CsIO3 (R3m) by r²SCAN => n(Cs 5p) per atom summed over filled states 6.0, centroid of the occupied Cs 5p PDOS (E_VBM = 0) -6.14 eV, n(I 5p) per atom summed over filled states 2.3, centroid of the occupied I 5p PDOS (E_VBM = 0) -4.78 eV, n(O 2p) per atom summed over filled states 5.0, centroid of the occupied O 2p PDOS (E_VBM = 0) -1.97 eV
Ca3NiSi2 (Pnma) by r²SCAN => cell volume per atom 23.7 Å³ per atom
Al2S3 (Cc) by r²SCAN => pressure coefficient of the band gap dE_g/dP -85.4 meV/GPa, computed band-gap deformation potential dE_g/d ln V 3.25 eV, computed direct-gap volume deformation potential a_V 3.25 eV, bulk modulus under hydrostatic loading 38.1 GPa
Pr4V5Si4O22 (P-1) by HSE06 (remark: 4f moments left out) => largest magnitude of the magnetisation integrated over one V-centred atomic sphere 1.53 Bohr magnetons
KLiZn2Cl6 (C2/c) by r2SCAN+rVV10 => average QTAIM atomic volume of K 20.3 Å3, average QTAIM atomic volume of Li 3.7 Å3, average QTAIM atomic volume of Zn 12.8 Å3, average QTAIM atomic volume of Cl 33.9 Å3
C17H18N2O (P-1) by r2SCAN with spin–orbit coupling => spin-splitting energy ΔE (VB) 0.00 meV, linear spin-splitting coefficient for holes 0.00 eV Å, conduction-electron spin splitting 0.00 meV, SOC-induced spin-splitting parameter α (conduction band) 0.00 eV Å
FrPaO3 (Pm-3m) by r²SCAN => average QTAIM atomic volume of Fr 30.2 Å3, average QTAIM atomic volume of Pa 15.9 Å3, average QTAIM atomic volume of O 14.2 Å3
Ba2Pt3AgGa4 (P-4m2) by r²SCAN => average partial charge on barium by Bader partitioning 1.30 e, average partial charge on platinum by Bader partitioning -1.25 e, average partial charge on silver by Bader partitioning -0.36 e, average partial charge on gallium by Bader partitioning 0.38 e